Computed values

Q: What does r2SCAN meta-GGA give for tungsten trisulfide in Pm-3m, No. 221 (remark: doubtful: it includes the strain energy of another functional's geometry)?
A: The formation energy is -0.04 eV/atom.